First-principles data

HgK2Te2 in I4/mmm, #139 by PBEsol → hole effective mass (harmonic mean over directions) 0.739 m₀, median photon energy of the optical transitions 4.271 eV
MgCsRbBr3Cl in Imm2, #44 by vdW-DF2 (remark: doubtful) → hole effective mass (harmonic mean over directions) 2.352 m₀
LuGe2TaO8 in I-4 by PBEsol (remark: doubtful) → hole effective mass (harmonic mean over directions) 1.484 m₀
NaK2H2F in Cmcm, #63 by HSE06 → hole effective mass (harmonic mean over directions) 2.606 m₀
Tl2CdCl2 in I4/mmm, #139 by mBJ → hole effective mass (harmonic mean over directions) 0.836 m₀
ZnSrO2 in Cmcm, #63 by r2SCAN → hole effective mass (harmonic mean over directions) 1.220 m₀
ZnCd2S2Te in P3m1, #156 by TASK → hole effective mass (harmonic mean over directions) 0.364 m₀
TaNa3Se2Po2 in Fmm2, #42 by mTASK → hole effective mass (harmonic mean over directions) 0.453 m₀